Calculated properties

HSE06 run on Rb4ZnSb2 (R-3m) finished: computed band-gap energy = 1.44 eV
r2SCAN run on AgIn2GaSn (P4/nmm) finished: per-atom electron population of the occupied Ag(4d) states = 9.8, band center ε_4d − EF of occupied Ag states = -5.17 eV, per-atom electron population of the occupied In(5s) states = 1.3, band center ε_5s − EF of occupied In states = -4.97 eV, per-atom electron population of the occupied In(5p) states = 1.9, band center ε_5p − EF of occupied In states = -3.57 eV
r2SCAN run on RbBaF6 (Pm-3) finished: nearest-neighbour spacing d(F–F) = 1.96 angstrom, closest Ba–F contact distance = 2.75 angstrom, closest Rb–F contact distance = 3.02 angstrom
r2SCAN run on MgSn2 (Fddd) finished: enthalpy of formation = 0.04 eV per atom